Crystal, Symmetry, System, experiment, Functional, Result
CaRhAs, "P42/mmc, #131", -, -, r²SCAN-L, optical extinction coefficient at a wavelength of 193 nm 1.454
DyCu2Si2, "I4/mmm, #139", +2% uniaxial strain along [001], "unstrained DyCu2Si2 (ThCr2Si2 type, I4/mmm): a = 3.965, c = 9.962 Å (powder, 300 K, X-ray diffraction)", DFT-PBEsol, lattice parameter along the a axis 3.897 Å; unit-cell edge length c 10.13 Å; density 7.462 g/cm3; average nearest-neighbor distance 2.493 Å; shortest Cu–X distance (X in the first shell) 2.372 Å; longest center-to-vertex distance in the Cu coordination polyhedron 2.372 Å
Pd4AuCuSn4, "Pm, #6", +3.6% uniaxial strain along [010], -, r²SCAN+SOC, DOS within ~0.2 eV of E_F 0.330 states/eV per atom
Ga4Al3P4As3, "Imm2, #44", -, -, DFT-HSE06, theoretical smallest valence-to-conduction band gap at the same k-point 1.834 eV; orientationally averaged effective hole mass (harmonic average) 0.284 m₀